DFT results

gaseous Ti(C5Me5), name: (pentamethylcyclopentadienyl)titanium
functional: ωB97M-V without VV10//ωB97X-D3(BJ)
remark: not checked against measurements; a ground state's spin is unsure
static isotropic electronic polarizability α_iso: 30.3 Å³

gaseous Si(OH)2(OMe), name: dihydroxo(methoxo)silicon
functional: ωB97M-V without VV10//ωB97X-D3(BJ)
remark: not checked against measurements
static isotropic electronic polarizability α_iso: 8.32 Å³

gaseous SiMe2(CF3), name: dimethyl(trifluoromethyl)silicon
functional: ωB97M-V without VV10//ωB97X-D3(BJ)
remark: not checked against measurements
static isotropic electronic polarizability α_iso: 10.6 Å³

gaseous MoCp2Cl, name: chlorobis(cyclopentadienyl)molybdenum
functional: ωB97M-V without VV10//ωB97X-D3(BJ)
remark: not checked against measurements
static isotropic electronic polarizability α_iso: 22.4 Å³

gaseous Si(NsBu2), name: (di-sec-butylamido)silicon
functional: ωB97M-V without VV10//ωB97X-D3(BJ)
remark: not checked against measurements
static isotropic electronic polarizability α_iso: 21.1 Å³

gaseous PHF, name: fluorohydridophosphorus
functional: ωB97M-V without VV10//ωB97X-D3(BJ)
remark: not checked against measurements
static isotropic electronic polarizability α_iso: 4.19 Å³

gaseous CCl2I2, name: dichlorodiiodomethane
functional: ωB97M-V without VV10//ωB97X-D3(BJ)
remark: not checked against measurements
static isotropic electronic polarizability α_iso: 16.1 Å³

gaseous CuH2, name: copper dihydride
functional: ωB97M-V without VV10//ωB97X-D3(BJ)
remark: not checked against measurements
static isotropic electronic polarizability α_iso: 5.31 Å³